Calculated properties

| crystal | case | method | remark | ¹⁷O QCC (C_Q) [MHz] |
|---|---|---|---|---|
| amorphous In-Ga mixed oxide with a molar In-to-Ga ratio of 3:1 | O atom (bonded to 4 In at 2.15 to 2.19 Å), defect-free, melt-quenched sample 6 | HSE06 on r2SCAN geometries | such values missed their lab check; a learned potential made the glass | -2.32 |